{"compound": "alpha-beryllium monoxide", "system": "Cl_{O}–Vac_{O} center, ground-state configuration along the migration path", "method": "DFT-PBEsol", "remark": "a rival form or path lies close; not checked against measurements", "Ω_rel for q = +1 with EF at the valence-band maximum [Å^3]": 8.5, "relaxation volume (charge state +1, electron reservoir at the CBM) [Å^3]": 16.2}
{"compound": "zinc-blende GaSb", "space_group": "F-43m", "system": "Be on Ga's site next to a vacancy of Sb, in its lowest form at each charge", "method": "DFT-HSE06", "remark": "not checked against measurements", "relaxation volume in charge state 0 [Å^3]": -25.2, "(dE_f/dε_∥)_min over orientations, (001) biaxial strain, tension positive, q = 0 [meV/%]": 64, "maximum dE_f/dε over defect orientations for biaxial tensile strain in the (001) plane, charge state 0 [meV/%]": 164, "dE_f/dε for uniaxial stress ∥ [110] (ε > 0 in tension, q = 0, min. over orientations) [meV/%]": 10, "rate of change of the formation energy with uniaxial-stress tensile strain along [110], q = 0, highest value over orientations [meV/%]": 148}
{"compound": "4H-carborundum", "space_group": "P63mc", "system": "Cl_{C}–Ti_{Si} center, ground-state configuration in each charge state", "method": "DFT-HSE06", "remark": "not checked against measurements", "Ω_rel for q = +3 with EF at the valence-band maximum [Å^3]": 14.2, "relaxation volume (charge state +3, electron reservoir at the CBM) [Å^3]": 15.3, "strain derivative of the defect formation energy, dE_f/dε, for biaxial tension in the (001) plane, q = +3, EF at the VBM [meV/%]": -608, "strain sensitivity of the charged-state formation energy at the VBM, q = +3, uniaxial tensile stress along [100], signed per unit tensile strain [meV/%]": -241}
{"compound": "α-aluminum(III) oxide", "space_group": "R-3c", "system": "Ca_{Al}–Vac_{O} center, ground-state configuration in each charge state", "method": "DFT-r2SCAN", "remark": "not checked against measurements", "relaxation volume in charge state 0 [Å^3]": 8.7}
{"compound": "ordered Hf0.5Zr0.5O2", "space_group": "Pc", "system": "Ta_{Hf}–O_{i} center, ordered phase of the alloy, minimum-energy defect configuration at each q", "method": "DD-r2SCAN", "remark": "not checked against measurements", "Ω_rel for q = +1 with EF at the valence-band maximum [Å^3]": 2.5, "relaxation volume (charge state +1, electron reservoir at the CBM) [Å^3]": 4.6, "strain derivative of the defect formation energy, dE_f/dε, for biaxial tension in the (001) plane, q = +1, EF at the VBM [meV/%]": 41, "strain sensitivity of the charged-state formation energy at the VBM, q = +1, uniaxial tensile stress along [100], signed per unit tensile strain [meV/%]": -26}
{"compound": "rock-salt ZrN", "space_group": "Fm-3m", "system": "Li on Zr's site", "method": "DFT-PBEsol", "remark": "not checked against measurements", "defect relaxation volume [Å^3]": -3.2, "formation energy sensitivity to equibiaxial tensile strain in the (001) plane, ∂E_form/∂ε [meV/%]": 85, "strain coefficient of the formation energy for uniaxial stress along [100], tension positive [meV/%]": 36}
{"compound": "MoSi2", "space_group": "I4/mmm", "system": "F migration by the interstitial mechanism, at the highest saddle for diffusion in three dimensions, F next to 2 Si and 2 Mo", "method": "DFT-r2SCAN", "remark": "rough, from a coarse k-mesh", "defect relaxation volume [Å^3]": 15.3}
{"compound": "cubic yttrium sesquioxide", "system": "Sb_{Y} center, ground-state configuration in each charge state", "method": "DD-r2SCAN", "remark": "not checked against measurements", "Ω_rel for q = +2 with EF at the valence-band maximum [Å^3]": -9.8, "relaxation volume (charge state +2, electron reservoir at the CBM) [Å^3]": -0.5, "strain derivative of the defect formation energy, dE_f/dε, for biaxial tension in the (001) plane, q = +2, EF at the VBM [meV/%]": 96, "strain derivative of the defect formation energy for uniaxial stress along [110] (tensile strain positive), charge state +2, EF at the VBM, minimum over defect orientations [meV/%]": 27, "maximum strain derivative of the defect formation energy over orientations, uniaxial tension along [110], charge state +2, Fermi level at the VBM [meV/%]": 50}
{"compound": "diamond cubic elemental silicon", "space_group": "Fd-3m", "system": "As_{Si}–S_{Si} center, ground-state configuration in each charge state", "method": "DD-r2SCAN", "Ω_rel for q = +1 with EF at the valence-band maximum [Å^3]": 3.6, "relaxation volume (charge state +1, electron reservoir at the CBM) [Å^3]": 0.8, "strain derivative of the defect formation energy, dE_f/dε, for biaxial tension in the (001) plane, q = +1, EF at the VBM [meV/%]": -28, "strain derivative of the defect formation energy for uniaxial stress along [110] (tensile strain positive), charge state +1, EF at the VBM, minimum over defect orientations [meV/%]": -74, "maximum strain derivative of the defect formation energy over orientations, uniaxial tension along [110], charge state +1, Fermi level at the VBM [meV/%]": 47}
{"compound": "tetragonal TiAlN2", "space_group": "I41/amd", "system": "C at a vacancy trap on the N sublattice, C coordination: 3 Al + 3 Ti", "method": "DFT-r2SCAN", "remark": "rough, from a coarse k-mesh", "defect relaxation volume [Å^3]": 1.7}
{"compound": "monoclinic hafnium(IV) oxide", "space_group": "P21/c", "system": "Si_{Hf}–W_{Hf} center, ground-state configuration in each charge state", "method": "DD-r2SCAN", "remark": "not checked against measurements", "relaxation volume in charge state 0 [Å^3]": -2.7}
{"compound": "wurtzite ZnO", "system": "Tc on Zn's site, in its lowest form at each charge", "method": "DFT-HSE06", "remark": "the spin is unsure; not checked against measurements", "Ω_rel for q = +2 with EF at the valence-band maximum [Å^3]": 10.8, "relaxation volume (charge state +2, electron reservoir at the CBM) [Å^3]": 16.0, "strain derivative of the defect formation energy, dE_f/dε, for biaxial tension in the (001) plane, q = +2, EF at the VBM [meV/%]": -176, "strain derivative of the defect formation energy for uniaxial stress along [100] (tensile strain positive), charge state +2, EF at the VBM, minimum over defect orientations [meV/%]": -52, "maximum strain derivative of the defect formation energy over orientations, uniaxial tension along [100], charge state +2, Fermi level at the VBM [meV/%]": -45}
{"compound": "rutile SnO2", "space_group": "P42/mnm", "system": "Sc on Sn's site, in its lowest form at each charge", "method": "HSEsol", "remark": "not checked against measurements", "Ω_rel for q = +1 with EF at the valence-band maximum [Å^3]": 3.8, "relaxation volume (charge state +1, electron reservoir at the CBM) [Å^3]": 12.4}
{"compound": "wurtzite aluminium nitride", "space_group": "P63mc", "system": "Zn_{Al}–Zr_{Al} center, ground-state configuration in each charge state", "method": "DFT-HSE06", "remark": "not checked against measurements", "relaxation volume in charge state 0 [Å^3]": 12.0, "dE_f/dε for biaxial strain in the (001) plane, tension positive, q = 0 [meV/%]": -292, "dE_f/dε for uniaxial stress ∥ [100] (ε > 0 in tension, q = 0, min. over orientations) [meV/%]": -105, "rate of change of the formation energy with uniaxial-stress tensile strain along [100], q = 0, highest value over orientations [meV/%]": -101}
{"compound": "tetragonal HfSiO4 (hafnium(IV) silicate)", "space_group": "I41/amd", "system": "In_{i} center, ground-state configuration along the migration path", "method": "DFT-r2SCAN", "remark": "a rival form or path lies close; not checked against measurements", "Ω_rel for q = +1 with EF at the valence-band maximum [Å^3]": 18.6, "relaxation volume (charge state +1, electron reservoir at the CBM) [Å^3]": 22.6}
{"compound": "orthorhombic TiSi (titanium monosilicide)", "space_group": "Pnma", "system": "P diffusing interstitially, at the highest-energy transition state for diffusion along [010], P coordinated by 2 Ti and 2 Si", "method": "DFT-r2SCAN", "remark": "rough, from a coarse k-mesh", "defect relaxation volume [Å^3]": 21.2}